Compound; Symmetry; System; Method; Remark; Result
BaPd₃Ga₄; P4/mmm; gold substitutional on palladium (Au_Pd) (8-fold site), dopant: Au, 8.33%; r2SCAN; -; D(E) averaged from about 0.4 eV below to about 0.4 eV above E_F 0.417 states/eV per atom
ZnAl₅S₈; F4̄3m; phosphorus substitutional on sulfur (P_S) (next to 3 Al and 1 Zn), substituted fraction x = 1/32; r2SCAN; -; D(E) averaged from about 0.4 eV below to about 0.4 eV above E_F 0.142 states/eV per atom
Cu₂InO₄; I4₁/a; neutral antisite indium on the copper sublattice (In_Cu), 28 atoms per supercell; r2SCAN+rVV10; -; "D(E) averaged from about 0.4 eV below to about 0.4 eV above E_F 0.210 states/eV per atom; spin polarisation near the Fermi level 81.35 %; cell spin magnetic moment 3.999 Bohr magnetons; maximum spin magnetic moment on a single atom 0.516 Bohr magnetons"
HfMn₈Al₃; P3m1; -; r2SCAN; doubtful; "D(E) averaged from about 0.4 eV below to about 0.4 eV above E_F 0.794 states/eV per atom; spin polarisation near the Fermi level -36.86 %; maximum spin magnetic moment on a single atom 3.272 Bohr magnetons"
La2SnPbO2; P4mm; -; rev-vdW-DF2; doubtful; D(E) averaged from about 0.4 eV below to about 0.4 eV above E_F 0.274 states/eV per atom
Y₂Pt₃AlSi₄; P4̄m2; neutral interstitial nitrogen (Nᵢ), 30 atoms per supercell; r2SCAN; -; D(E) averaged from about 0.4 eV below to about 0.4 eV above E_F 0.292 states/eV per atom
Mg3Y3AgCuZn; P3; -; HSE06; -; D(E) averaged from about 0.4 eV below to about 0.4 eV above E_F 0.683 states/eV per atom
Ti₉Al₃C₂N; P3̄m1; -; PBEsol; -; "D(E) averaged from about 0.4 eV below to about 0.4 eV above E_F 0.778 states/eV per atom; mixing energy relative to Ti₃AlN and Ti₃AlC in the Pm3̄m structure -1.161 meV atom⁻¹"
Mg₉LaY₂; R3̄m; barium substitutional on lanthanum (Ba_La), substituted fraction x = 1/4; PBEsol; -; D(E) averaged from about 0.4 eV below to about 0.4 eV above E_F 0.895 states/eV per atom
La₂CoSi; R3m; -; PBEsol; -; D(E) averaged from about 0.4 eV below to about 0.4 eV above E_F 1.201 states/eV per atom
Ta₃Nb₃Co₄Cu₂; I4/mmm; -; AM05; -; D(E) averaged from about 0.4 eV below to about 0.4 eV above E_F 1.040 states/eV per atom
Mg4In3; P63/m; -; HSE06; -; D(E) averaged from about 0.4 eV below to about 0.4 eV above E_F 0.375 states/eV per atom
Ta₄WCr; P4/mmm; neutral vacancy on the tantalum sublattice (V_Ta) (next to 1 Cr, 9 Ta and 4 W), 24 atoms per supercell; PBEsol; -; "D(E) averaged from about 0.4 eV below to about 0.4 eV above E_F 1.088 states/eV per atom; spin polarisation near the Fermi level -2.13 %; cell spin magnetic moment 0.616 Bohr magnetons; maximum spin magnetic moment on a single atom 0.290 Bohr magnetons"
Ti₄BN₂; Cmcm; carbon substitutional on nitrogen (C_N), substituted fraction x = 1/12; r2SCAN; -; D(E) averaged from about 0.4 eV below to about 0.4 eV above E_F 0.448 states/eV per atom
YCuBC; P4/nmm; cobalt substitutional on copper (Co_Cu), substituted fraction x = 1/8; r2SCAN; -; D(E) averaged from about 0.4 eV below to about 0.4 eV above E_F 0.297 states/eV per atom
L21 MnCo₂Sn; -; lithium substitutional on cobalt (Li_Co), dopant: Li, 25%; HISS; -; "D(E) averaged from about 0.4 eV below to about 0.4 eV above E_F 0.291 states/eV per atom; spin polarisation near the Fermi level -39.76 %; cell spin magnetic moment 14.06 Bohr magnetons; maximum spin magnetic moment on a single atom 4.336 Bohr magnetons"